First-principles data

Crystal	Space group	System	Functional	Result
orthorhombic Cu3Sn	Pmmn	D0a with b < c < a, relaxed shear, slip plane (001), shear direction [010]	r2SCAN	length of the most stretched Cu–Cu bond at 12.8% shear strain 2.913 angstrom; length of the most stretched Cu–Cu bond at 14% shear strain 2.964 angstrom; length of the most stretched Cu–Cu bond at 17.5% shear strain 3.490 angstrom
Σ3 (55-1)/(117)[1-10] asymmetric tilt grain boundary in fcc Cu	-	strained perpendicular to the boundary plane at 0 K, in-plane lattice constants frozen, 53-site cell, smallest lateral dimension 2.5 Å, interboundary distance 13 Å, ENCUT 450 eV, strain from the clean-bicrystal length	r2SCAN	distance between the Cu–Cu neighbours stretched most by the load at 0% strain 2.73 angstrom; radius of the largest cavity at a strain of 0%, from its centre to the nearest nucleus 1.9 angstrom